| formula | system | method | remark | Cl–Ru bond length to the surface [Å] | vertical offset Δz from the highest non-H atom of the pre-adsorption surface [Å] |
|---|---|---|---|---|---|
| Ru(0001) (clean surface) | Cl atom (bonded to 3 Ru of the surface) of the adsorbed product of the step HfCl4 → HfCl3* + Cl*, surface coverage 0.99 nm⁻² | r2SCAN+rVV10 | the product may have lower forms | 2.47 | 1.9 |